{"formula": "ordered GaAs0.6Sb0.4", "sg": "R3m, No. 160", "xc": "vdW-DF3-opt1", "remark": "doubtful: it includes the strain energy of another functional's geometry", "formation energy [eV/atom]": -0.20}
{"formula": "InGaS2Te", "sg": "Cc, No. 9", "xc": "r2SCAN", "formation energy [eV/atom]": -0.69}
{"formula": "Cs3AgAuI", "sg": "I4/mmm, No. 139", "xc": "r2SCAN", "formation energy [eV/atom]": -0.71}
{"formula": "SrCd2F6", "sg": "P-31m, No. 162", "xc": "PET-MAD-S 1.6+D3(BJ) (machine-learned potential)", "formation energy [eV/atom]": -3.03}
{"formula": "Ba6SnS8", "sg": "Fm-3m, No. 225", "xc": "PET-MAD-S 1.6 (machine-learned potential)", "formation energy [eV/atom]": -2.06}
{"formula": "Zr6AgIn", "sg": "Pm-3, No. 200", "xc": "TM", "formation energy [eV/atom]": -0.15}
{"formula": "BaHgSbH", "sg": "P4/nmm, No. 129", "xc": "PBEsol", "formation energy [eV/atom]": -0.55}
{"formula": "NaLiCd3O4", "sg": "Cm, No. 8", "xc": "LDA", "remark": "doubtful: it includes the strain energy of another functional's geometry", "formation energy [eV/atom]": -1.42}
{"formula": "Mg2Zn2S2SeTe", "sg": "Pm, No. 6", "xc": "vdW-DF3-opt1", "formation energy [eV/atom]": -0.99}
{"formula": "MnCr2Se4", "sg": "P-1, No. 2", "xc": "HSE06", "remark": "doubtful", "formation energy [eV/atom]": -0.92}
{"formula": "Pt4Cu", "sg": "I4/mmm, No. 139", "xc": "MACE-MPA-0 (machine-learned potential)", "formation energy [eV/atom]": -0.07}
{"formula": "Ba2Pt2SnSbGe4", "sg": "Amm2, No. 38", "xc": "PET-OMat-S (machine-learned potential)", "formation energy [eV/atom]": -0.63}